Simulation summary

Compound, Symmetry, Theory, Largest local spin magnetic moment μ_spin [μB]
Mg2VP2O9, "I4cm, no. 108", PBE+U, 1.100
Li2CoTiO4, "P-1, no. 2", r2SCAN, 2.507